According to r2SCAN, Ir migration by the vacancy mechanism in W (Im-3m) (on W's site, paired with a vacancy of W) (remark: this method missed its lab check on differences between solutes) has an activation energy for diffusion including vacancy formation, thermal equilibrium vacancies of 4.67 eV and an activation energy of diffusion at a fixed vacancy concentration of 1.06 eV.
According to RPBE on r2SCAN geometries, one impact of a neutral 50 eV Ar atom on uncovered MgO(100) substrate (incident along the normal, aimed at a point 0.1 Å from the middle of the widest gap between the top atoms, on a line that passes 1.40 Å from O at the top and 1.45 Å from Mg at the top, slab at 0 K, at the moment of the greatest force on the projectile) (remark: not checked against measurements; one trajectory, not a mean) has an E_pot − E_pot(slab at rest, projectile at ∞) of 19.64 eV.
At the r2SCAN level, a Si dangling bond (backed by one Ge, one O and one Si) near the interface of HfO2/SiO2 on Si0.5Ge0.5(001) strained to Si (0.4 Å into the Si0.5Ge0.5 from interface 4, the lower (001) face of Si0.5Ge0.5 against SiO2, total charge 0, reaction: among the atoms of Si• + HF, a step that breaks Hf-F and forms Si-F) (remark: one path at one site in one model; a more direct path may be much lower; the reactants have a lower arrangement; not checked against measurements) shows a forward energy barrier of 1.63 eV.
According to r2SCAN ΔSCF on r2SCAN+rVV10 geometries, a Ti atom (in Br2HOTi; bonded to O and 2 Br, and to 2 O of the surface) of the adsorbed product of the step O-TiBr3* + H2O → O-TiBr2(OH)* + HBr (earlier: TiBr4 binds at O-H and loses Br as HBr) on hydroxylated anatase TiO2 (001) facet with 4.7 singly coordinated OH groups per nm² (coverage 0.78 per nm²) (remark: its lab check passed, but had no case like this; the real surface's full reconstruction is left out; its calibration, in a metal, may not carry over; the product may have lower forms; less sure for a transition metal in a compound) has a BE(Ti 2p3/2) relative to E_vac of the surface prior to adsorption (single-line experimental calibration) of 462.88 eV.
According to optB88-vdW//rev-vdW-DF2, the reaction NiCp(NO)* → Ni(Cp)* + NO* on Ni-terminated δ-Ni2Si(100) (axes b < a < c) precovered with 3.8 Cl per nm² (1.05 nm² cell) (remark: the same calculation in rev-vdW-DF2 missed its lab check on clean surfaces' barriers; the layer rearranges into a higher form than its reference, and a lower one may exist) has an ETS relative to the gas-phase reactant of -2.00 eV and a coverage-induced shift of the transition-state energy from its clean-surface value, both relative to the gas phase of 0.28 eV.
According to CCSD(T)//ωB97X-D3(BJ), the gas-phase dissociation AlF3(thf) → AlF2(thf) + F (thf: tetrahydrofuran) (remark: not checked against measurements) has a dissociation energy at 0 K of 7.23 eV.
At the RPBE level, tantalum at the coincidence-lattice interface of rhodium (111) with the nitrogen-terminated (111) face of TiN (one solute atom per 1.00 nm², matched at 16:13 surface cells, rotated by 13.9°, TiN strained by -0.4% and -0.4%) (remark: not checked against measurements; an idealized interface, with no sites tried inside the TiN) shows a segregation energy at the most stable site, relative to a substitutional site in bulk Rh (negative = favorable segregation) of -0.93 eV.
At the HSE06 level, substitutional P on the Si site paired with substitutional B on the Si site in α-quartz silicon dioxide (P3_221) (net spin 1 μB at charge +1 and 0 μB at charge 0, in a metastable form at charge 0) shows a ΔQ (+1/0) of 2.70 amu^½ Å and a maximum atomic displacement between charge states +1 and 0 of 0.34 Å.
At the HSE06 on r2SCAN geometries level, Rh_i in amorphous ZrSiO4 (charge +3, Fermi level at mid-gap, mean over cells' lowest sites) (remark: not checked against measurements; a learned potential made the glass) shows an incorporation energy relative to an isolated Rh atom of -2.02 eV.
At the r2SCAN+rVV10 level, an N atom (in C12H33HfN4, which has no bond to the surface; bonded to 2 C and Hf; one of 3 alike) of reacted Hf(NEtMe)4 (turned into C12H33HfN4 (with H from the slab, with no bond to the surface)) on Ru(0001) surface with a monolayer of hydrogen adsorbed at fcc hollow sites (coverage 0.63 per nm²) (remark: other products may be lower) shows a minimum N–C bond length of 1.45 Å, a largest bonded N–C distance of 1.46 Å, a nitrogen–hafnium bond length of 1.99 Å and a z − z(top heavy atom of the adsorbate-free surface) of 5.1 Å.
According to HSE06 (partly with r2SCAN force constants) + T-matrix, substitutional Nb on the In site in ZnInGaO4 (indium gallium zinc oxide) (R3m) (ordered model, charge +2) (remark: not checked against measurements; the defect's scattering is probably a little low; a charged defect's resonance can depend on the cell's size; the change in the bonds probably reaches beyond the atoms calculated; the real, disordered material conducts heat much less well) has a lowest phonon scattering resonance frequency (sharp or broad) from phase-shift analysis of 2.0 THz.
At the r2SCAN level, an O atom (bonded to 3 In and 1 Zn; 2.83 Å from the defect) at an O vacancy (charge 0; the missing O was bonded to 2 In and 2 Zn; nearest metals In at 1.4 Å, Zn at 1.7 Å, In at 2.6 Å, Zn at 2.7 Å and Zn at 3.0 Å) in non-crystalline In-Zn oxide of metal composition In:Zn = 1:1 (remark: not checked against measurements; a learned potential made the glass; it may ionize in a larger cell; with the core hole its sign may differ) shows an initial-state contribution to the O 1s binding energy shift from the average over O atoms in the defect-free film of 0.19 eV and a defect-induced initial-state shift in the O 1s binding energy of the same atom of 0.07 eV.